Calculated properties

crystal & symmetry & functional & result \\
\hline
PbHgO & P4/nmm, no. 129 & r²SCAN+rVV10 & average volume per atom 23 Å³/atom \\
La4SnCSb & Cmcm, no. 63 & r²SCAN & electric field gradient (EFG) V_zz at tin nuclei -7.45 ×10²¹ V/m²; quadrupole asymmetry parameter for tin 0.12; electric field gradient (EFG) V_zz at carbon nuclei 1.42 ×10²¹ V/m²; quadrupole asymmetry parameter for carbon 0.01; electric field gradient (EFG) V_zz at antimony nuclei -6.64 ×10²¹ V/m²; quadrupole asymmetry parameter for antimony 0.71 \\
RbBeAsO4 & Pna21, no. 33 & r²SCAN+SOC & SOC-induced valence-band spin splitting 0.00 meV; conduction band spin-splitting energy 0.00 meV \\
MgHgI3 & C2/m & r²SCAN+rVV10 & E above hull 66 meV per atom; atomisation energy per atom 2.17 eV per atom; crystallographic density D_x 5.36 g/cm³; formation enthalpy with spin-orbit coupling -0.772 eV per atom \\